## Si dangling bond (backed by three Si) with added H near the interface of HfO2/SiO2 on Si(001), depth 0.7 Å in the Si, lower (001) face against SiO2, interface 4
hybrid DFT (HSE06) results
remark: one site in one model; shallow levels aren't counted; a lower structure may be missing
Fermi-level-independent charge state within the band gap of Si: 0.00 e

## an O vacancy with added 2 H near the interface of SiO2 on Si(001) (model 3), 0.3 Å into the Si from interface 1
HISS results
remark: one site in one model; shallow levels aren't counted
Fermi-level-independent charge state within the band gap of Si: 0.00 e